{"compound": "Cd3ZnSSe3", "space_group": "Pm", "system": "under biaxial strain of +1.6% in the (001) plane", "method": "Stillinger-Weber (force field)", "E_strain [meV atom⁻¹]": 4.657, "average in-plane stress (tensile positive) [GPa]": 1.804}
{"compound": "LuAuGe", "space_group": "P63mc", "system": "ε_[11-20] = -0.75%, uniaxial", "method": "AM05", "E_strain [meV atom⁻¹]": 0.446, "longitudinal stress in uniaxial tension (+) or compression (−) [GPa]": -0.963}
{"compound": "ZnIn2Te4 (zinc indium telluride)", "space_group": "I-4", "system": "under biaxial strain of -0.8% in the (001) plane", "method": "PET-MAD-S 1.6 (machine-learned potential)", "E_strain [meV atom⁻¹]": 0.596, "average in-plane stress (tensile positive) [GPa]": -0.354}
{"compound": "Al3P2As", "space_group": "P3m1", "system": "-2.4% biaxial strain in the (0001) plane", "method": "PBEsol", "E_strain [meV atom⁻¹]": 14.23, "average in-plane stress (tensile positive) [GPa]": -4.542}
{"compound": "ZrVSe4", "space_group": "Pc", "system": "under biaxial strain of +1.6% in the (001) plane", "method": "SevenNet-l3i5 (machine-learned potential)", "remark": "doubtful: it relaxed to a cell whose proportions differ from the given one's by over 8%", "E_strain [meV atom⁻¹]": 2.779, "average in-plane stress (tensile positive) [GPa]": 1.201}
{"compound": "AgLaNCl", "space_group": "R3m", "system": "under biaxial strain of +1% in the (0001) plane", "method": "SevenNet-l3i5 (machine-learned potential)", "E_strain [meV atom⁻¹]": 1.769, "average in-plane stress (tensile positive) [GPa]": 1.344}
{"compound": "W3MnCo4P4", "space_group": "Pm", "system": "under biaxial strain of +0.8% in the (010) plane", "method": "MACE-MPA-0 (machine-learned potential)", "E_strain [meV atom⁻¹]": 1.509, "average in-plane stress (tensile positive) [GPa]": 2.509}
{"compound": "TiNiSi2", "space_group": "P4/mmm", "system": "-1.5% biaxial strain in the (110) plane", "method": "PET-OMAD-S (machine-learned potential)", "E_strain [meV atom⁻¹]": 5.620, "average in-plane stress (tensile positive) [GPa]": -4.948}
{"compound": "WO3 (tungsten(VI) oxide)", "space_group": "Im-3", "system": "+1.8% [001]/[110] shear strain", "method": "PBE", "E_strain [meV atom⁻¹]": 0.980, "shearing stress [GPa]": 1.227}
{"compound": "NaBaTiBiO6", "space_group": "F-43m", "system": "ε_[001] = +2%, uniaxial", "method": "PBE", "E_strain [meV atom⁻¹]": 3.463, "longitudinal stress in uniaxial tension (+) or compression (−) [GPa]": 4.103}
{"compound": "SrTaNb2O6", "space_group": "Amm2", "system": "+1.6% uniaxial strain along [001], other dimensions held", "method": "SevenNet-l3i5 (machine-learned potential)", "E_strain [meV atom⁻¹]": 2.496, "longitudinal stress in uniaxial tension (+) or compression (−) [GPa]": 3.745}
{"compound": "ordered PtGe0.5Si0.5", "space_group": "Pmc21", "system": "ε_[001] = +1.2%, uniaxial", "method": "PET-MAD-S 1.6 (machine-learned potential)", "E_strain [meV atom⁻¹]": 0.699, "longitudinal stress in uniaxial tension (+) or compression (−) [GPa]": 1.222}
{"compound": "TaAsO5", "space_group": "Pnma", "system": "+3.6% [100]/[001] shear strain", "method": "PET-MAD-S 1.6 (machine-learned potential)", "E_strain [meV atom⁻¹]": 2.129, "shearing stress [GPa]": 1.422}
{"compound": "Ga5AlN4As2", "space_group": "P3m1", "system": "+2.25% [0001]/[1-100] shear strain", "method": "PBEsol", "E_strain [meV atom⁻¹]": 0.952, "shearing stress [GPa]": 0.939}
{"compound": "hcp gold", "system": "under biaxial strain of +1% in the (11-20) plane", "method": "EAM (force field)", "E_strain [meV atom⁻¹]": 1.853, "average in-plane stress (tensile positive) [GPa]": 1.819}
{"compound": "GaAl2Sb3", "space_group": "P3m1", "system": "under biaxial strain of +2.4% in the (10-10) plane", "method": "PBEsol", "E_strain [meV atom⁻¹]": 10.57, "average in-plane stress (tensile positive) [GPa]": 2.383}
{"compound": "In3GaP4", "space_group": "P-4m2", "system": "+1.6% biaxial strain in the (001) plane", "method": "PBE", "E_strain [meV atom⁻¹]": 3.522, "average in-plane stress (tensile positive) [GPa]": 1.414}
{"compound": "RuIr", "space_group": "P-6m2", "system": "-2.4% biaxial strain in the (0001) plane", "method": "PBE", "remark": "doubtful", "E_strain [meV atom⁻¹]": 36.06}
{"compound": "HfSnSeS3", "system": "nanosheet, uniaxially strained in-plane by -1.6%, normal to a shortest lattice vector", "method": "PET-OMat-S (machine-learned potential)", "E_strain [meV atom⁻¹]": 1.757, "uniaxial stress (tension positive) [N/m]": -0.894}
{"compound": "β-hafnium nitride chloride", "system": "under biaxial strain of +1.5% in the (0001) plane", "method": "optB88-vdW", "E_strain [meV atom⁻¹]": 5.836, "average in-plane stress (tensile positive) [GPa]": 3.597}
{"compound": "LaIr3Si2", "space_group": "P6/mmm", "system": "under biaxial strain of -3% in the (0001) plane, other dimensions fixed", "method": "PBE", "E_strain [meV atom⁻¹]": 45.72, "average in-plane stress (tensile positive) [GPa]": -15.34}
{"compound": "CsInCl2", "space_group": "Cmcm", "system": "+1.5% [100]/[001] shear strain", "method": "PBE", "E_strain [meV atom⁻¹]": 0.034, "shearing stress [GPa]": 0.017}
{"compound": "cassiterite (stannic oxide)", "system": "ε_[001] = -1%, uniaxial", "method": "rigid-ion Morse (force field)", "E_strain [meV atom⁻¹]": 1.342, "longitudinal stress in uniaxial tension (+) or compression (−) [GPa]": -3.589}
{"compound": "β-silicon nitride", "system": "ε_[11-20] = +1.2%, uniaxial", "method": "PET-OMat-S (machine-learned potential)", "E_strain [meV atom⁻¹]": 1.488, "longitudinal stress in uniaxial tension (+) or compression (−) [GPa]": 3.785}